DFT results

formula	space group	case	method	remark	result
rhombohedral lanthanum aluminate	R$\bar{3}$c, #167	C substitutional on La (C$_\text{La}$)	HSE06	this method missed its lab check	most positive stable charge state 1 e
reaction Mo(C6H6)2* + O* → Mo(cyclo[CCHCHCHCHCH])(C6H6)* + OH* on Mo(110) precovered with 9.1 O per nm²	-	1.75 nm² surface supercell	harmonic transition-state theory on optB88-vdW//rev-vdW-DF2	the same calculation in rev-vdW-DF2 missed its lab check on clean surfaces' barriers; the barrier may be far too high, as the path may not begin at the reactant's lowest pose; may be too fast, as any rise to the separated fragments isn't counted	common logarithm of the rate constant of the forward reaction in s⁻¹ per site, at 200 °C and unit coverages -1.6; common logarithm of the rate constant of the forward reaction in s⁻¹ per site, at 300 °C and unit coverages 0.9; common logarithm of the rate constant of the forward reaction in s⁻¹ per site, at 400 °C and unit coverages 2.7
uncoated rutile-phase TiO$_2$(110)	-	ordered monolayer of the sulfonic acid C8H18O3S (R-SO3H → RSO3* + H*, R = octyl, H* on a surface anion), molecules packed at 2.61 per nm², 1 to a cell	BEEF-vdW on rev-vdW-DF2 geometries	this kind of calculation missed its lab check; sensitive to the slab's thickness; such changes were mostly too negative	Φ$_{coated}$ − Φ$_{uncoated}$ (step in E$_{vac}$ at zero band bending) -0.99 eV
formation of HF* and Al* from AlF* and H* on Rh(100)	-	-	optB88-vdW//rev-vdW-DF2	this method puts whole depositions too far uphill	surface reaction energy ΔE, each adsorbate in its own cell 2.13 eV
a single Ag adatom on Cu(110) under 3% of biaxial compression	-	-	r²SCAN+rVV10	not checked against measurements	hopping barrier along the easiest diffusion direction 0.280 eV; hopping diffusion barrier E$_{hop}$ along the next-easiest direction after the easiest 0.911 eV; E$_a$ (exchange mechanism, adatom with surface atom) 0.317 eV
zinc-blende GaAs	F-43m	Si migration by the interstitial mechanism, path: the lowest for long-range travel, charge 0	HSE06	-	migration energy barrier 0.77 eV
amorphous oxide with a metal composition of In:Ga:Zn = 1:2:1	-	O atom (bonded to 3 Ga; to 3 Ga and 1 Zn without the defect; 3.62 Å from the defect) at an O vacancy holding one H (charge -1; as H on metal; the missing O was bonded to 2 Ga and 1 Zn; nearest metals Ga at 1.4 Å, Ga at 2.1 Å, Zn at 2.6 Å, Ga at 2.9 Å and Ga at 3.1 Å)	HSE06 on r²SCAN geometries	such values missed their lab check; a learned potential made the glass; it may ionize in a larger cell; metals trap two of the electrons, and in HSE06 such forms are almost never as stable as charge +1	electric quadrupole coupling constant C_Q of the O-17 nucleus 4.12 MHz
the aqueous cleavage of the Si-C bond of Si(OH)F2-CH2SiH3 (a cluster model of SiC or SiCO) by HF with H3O⁺	-	3 further explicit waters, etchant at 1 mol/L, its parts already together, an alternative to the lowest path found, associative path	r²SCAN-D4/SMD//B3LYP-D4	this method missed its lab check	Δ‡G at 25 °C (greatest increase from the reactants or any preceding local minimum) 141.5 kJ/mol
amorphous oxide with a metal composition of In:Ga:Zn = 2:1:3	-	O atom (neighbours Zn at 1.94 Å (which has 5 O), Zn at 1.94 Å (4 O), In at 2.15 Å (6 O), In at 2.28 Å (5 O)), melt-quench model no. 4, without defects, 1 eV smearing, energy calibration from the experimental ZnO peak position	LAK with a full core hole on r²SCAN geometries	not checked against measurements; a learned potential made the glass	O K-edge absorption cross section at the 1st of 2 peaks 0.76 Mb; O K-edge XANES peak height (absolute cross section, 2nd of 2 peaks) 0.87 Mb
dissociation of adsorbed HCOOH to adsorbed COOH and H on Ir(111) with 1.9 preadsorbed acetylacetonate ligands per nm²	-	1.61 nm² cell, acac: acetylacetonate	harmonic transition-state theory on rev-vdW-DF2	this method missed its lab check on clean surfaces' barriers	log10(k$_1$/s⁻¹), forward step, T = 200 °C 7.2; log10(k$_1$/s⁻¹), forward step, T = 300 °C 7.9; log10(k$_1$/s⁻¹), forward step, T = 400 °C 8.4; log10 k$_b$ (s⁻¹ per site, unit coverages) at 300 °C 0.4
h-boron nitride	-	Mg–vacancy defect pair (Mg$_\text{B}$–V$_\text{N}$), at the experimental lattice parameters, charge state -2	r2SCAN	such values missed their lab check, which had only other elements	initial-state E$_B$(defective) − E$_B$(pristine) for B 1s, averaged over 2 atoms 1.7 Å from the defect center -2.29 eV; initial-state E$_B$(defective) − E$_B$(pristine) for B 1s, averaged over 2 atoms 2.7 Å from the defect center -2.51 eV; initial-state shift in B 1s core-electron binding energy (ΔCEBE) from its perfect-crystal value, for a single atom 2.8 Å from the defect center -1.04 eV; initial-state E$_B$(defective) − E$_B$(pristine) for B 1s, averaged over 2 atoms 3.4 Å from the defect center -2.34 eV; initial-state ΔE$_B$(B 1s), defective minus perfect crystal, for a single atom 3.5 Å from the defect centre (lower signed value of 2 site types there) -2.32 eV; boron 1s initial-state chemical shift in binding energy, referenced to the perfect lattice and averaged over the 2 atoms in the higher-valued of 2 distinct sets lying 3.5 Å from the centre of the defect -0.81 eV
amorphous Ga-Zn-O with Ga:Zn = 1:5	-	O atom (bonded to 4 Zn; 2.45 Å from the defect) at interstitial H (charge -1; as a hydroxyl; nearest metals Zn at 2.3 Å, Zn at 2.3 Å, Ga at 2.4 Å, Zn at 2.4 Å and Zn at 2.6 Å)	HSE06 on r²SCAN geometries	such values missed their lab check; a learned potential made the glass; it may ionize in a larger cell; metals trap two of the electrons, and in HSE06 such forms are almost never as stable as charge +1	electric quadrupole coupling constant C_Q of the O-17 nucleus -1.92 MHz
sinoite (disilicon dinitride oxide)	-	B–vacancy defect pair (B$_\text{Si}$–V$_\text{N}$), energetically preferred configuration in each charge state	DD-r²SCAN	the pair may not be bound; not checked against measurements	ΔV$_{rel}$ (q = -2, E$_F$ = E$_V$) 3.9 Å3; relaxation volume for q = -2, E$_F$ at the CBM -16.3 Å3; linear strain dependence of the formation energy under in-plane biaxial tension on (001), defect charge -2, Fermi level pinned at the valence band edge -19 meV/%; ∂E$_{form}$/∂ε for [100] uniaxial loading with free lateral relaxation, tensile strain positive, charge -2, Fermi energy at the VBM -64 meV/%
Ga vacancy near the interface between SiO$_2$ and GaN(1$\bar{1}$00)	-	interface 2, 4.3 Å into GaN, 4×N coordination	HSE06	one site in one model; the defect moves or rebonds away from this site	M$_{tot}$ (spin) for charge state +4 1 μ_B; closest N–N distance across the vacancy at charge +4 1.10 Å; largest local magnetic moment by Hirshfeld analysis, on N, charge state +4 0.77 μ_B
monoclinic HfO$_2$($\bar{1}$11) hydroxylated to 2.3 terminal OH/nm² and 2.3 bridging OH/nm²	-	reaction O-AlMe2* + H2O → O-AlMe(OH)* + CH4 (co-reactant's ligand exchange; following O-H* + AlMe3 → O-AlMe2* + CH4; the grafted Al is bonded to one O and one OH of the surface), 1.31 nm² surface cell	r²SCAN+rVV10	charges from the smooth valence density	transition-state Bader charge of the reacting hafnium atom 2.68 e; transition-state Bader charge of the reacting aluminum atom 2.39 e; transition-state Bader charge of the reacting carbon atom -0.56 e; transition-state Bader charge of the reacting oxygen atom -1.26 e; transition-state Bader charge of the reacting hydrogen atom 0.42 e
rock salt AlN with Zn on 4.17% of the cation sites and Sn on 4.17% of the cation sites	-	stress-free, one quasi-random Al44Zn2Sn2N48 cell	PBEsol	the same calculation in HSE06 missed its lab check	calculated band gap (counting any defect levels) 3.3 eV
OH-terminated amorphous Al$_2$O$_3$ (7.2 OH nm⁻²)	-	C atom (in C2H5Zn; bonded to 3 H and C) of the adsorbed product of the step O-H* + ZnEt2 → O-ZnEt* + C2H6, surface concentration Γ = 0.90 nm⁻²	r²SCAN+rVV10	one small patch, and a learned potential made the glass; the surface is metastable, as it has a lower form; the product may have lower forms	shortest C–H bond length 1.09 Å; largest bond length d(C–H) 1.10 Å; d(C–C) 1.53 Å; vertical distance above the highest heavy atom of the adsorbate-free surface 0.8 Å
monoclinic gallium oxide	-	Ni substitutional on Ga (Ni$_\text{Ga}$), 1×10²⁰ defects per cm³ on octahedral gallium sites, each of charge +1, ignoring scattering by free electrons and holes	r²SCAN + T-matrix and Boltzmann transport	this method missed its lab check on dopants that give free carriers; the defect's scattering is probably a little low; the change in the bonds probably reaches beyond the atoms calculated; the longest shear waves are probably too slow	average phonon-defect scattering rate at 1 THz due to force-constant changes only 0.13 ns⁻¹
amorphous oxide with a metal composition of In:Ga:Zn = 2:3:1	-	O atom (neighbours Ga at 1.87 Å (which has 4 O), Ga at 1.88 Å (4 O), Ga at 1.92 Å (4 O); 2.9 Å from the defect) at an O vacancy (charge 0; the missing O was bonded to 1 In and 2 Ga; nearest metals Ga at 1.6 Å, In at 1.7 Å, Ga at 2.8 Å, Ga at 3.2 Å and Ga at 3.6 Å)	r2SCAN	such values missed their lab check; a learned potential made the glass; includes a lasting rearrangement of the glass	electric quadrupole coupling constant C_Q of the O-17 nucleus 3.97 MHz; electric-field-gradient (EFG) asymmetry η 0.05
amorphous oxide with a metal composition of In:Ga:Zn = 3:1:1	-	O atom (bonded to 2 In, 1 Ga and 1 Zn; 3.17 Å from the defect) at interstitial H (charge -1; as H on metal; nearest metals Zn at 1.6 Å, In at 2.0 Å, In at 2.7 Å, Ga at 3.1 Å and In at 3.4 Å)	r2SCAN	such values missed their lab check; a learned potential made the glass; usually not the lowest form at this charge	electric quadrupole coupling constant C_Q of the O-17 nucleus 3.45 MHz; electric-field-gradient (EFG) asymmetry η 0.81
splitting of Ni(PF$_3$)$_3$* into Ni(PF$_3$)$_2$* and PF$_3$* on the NiAl(100) surface with aluminum as the outermost layer	-	-	optB88-vdW//rev-vdW-DF2	this method puts whole depositions too far uphill	surface reaction energy ΔE, each adsorbate in its own cell -2.33 eV
CH$_4$ on Al-terminated D0₂₃-ZrAl$_3$(110)	-	-	rev-vdW-DF2	this method missed its lab check on binding energies	Gibbs free energy change on adsorption (harmonic) at 200 °C and 10 Pa 0.66 eV; Gibbs free energy change on adsorption (harmonic) at 300 °C and 10 Pa 0.81 eV; Gibbs free energy change on adsorption (harmonic) at 400 °C and 10 Pa 0.95 eV
bilayer of GaSe-type Ga2SSe (Se-Ga-Ga-S from the bottom) on PtSe2 in AbC CaaC stacking	-	stacking sequence read from the bottom up, capital letters denote anions, lattice-matched by strain	r²SCAN+rVV10	not checked against measurements	energy relative to AbC AbbA stacking 67.60 meV per unit cell; distance from the top atomic plane of the lower layer to the bottom atomic plane of the upper layer 3.876 Å; out-of-plane potential difference (top minus bottom, in vacuum) -148.9 mV
short-circuited Ir/o-Hf$_{0.5}$Zr$_{0.5}$O$_2$/Ir heterostructure (polar Pca2_1 phase, all layers (111)-oriented)	-	6 cation planes thick, ordered alloy, fcc Ir strained to fit the film, abrupt single-domain model, polarization counted from cubic fluorite, with 1 O removed for each outermost cation at its top interface, polarized away from the top interface	PBEsol on r²SCAN+rVV10 geometries	not checked against measurements	shift in the top-electrode electron injection barrier, referenced to the stoichiometric interface -0.45 eV